Q: What does a mean-field microkinetic model on r²SCAN+rVV10//rev-vdW-DF2 (worse than guessing on published processes) give for thermal ALD of TiSi2 on Si/Ti-terminated C54-TiSi2(131) (axes a < b < c) from Ti(N(CH3)2)4, then SiH4, then H2 (doses: 10 Pa for 2 s then 100 Pa for 10 s then 100 Pa for 10 s, with 5 s purges) (remark: this model missed its lab check; the model has no sink for the precursor's carbon, so any that stays limits growth; saturation is unsure, as dense layers rebuild the surface; no growth of TiSi2, with solid Si3N4 favoured; that may be false, as this functional puts deposition too far uphill; not yet steady)?
A: The net Si GPC at 300 °C is 0.062 atoms/nm² and the net Ti GPC at 300 °C is 0.031 atoms/nm².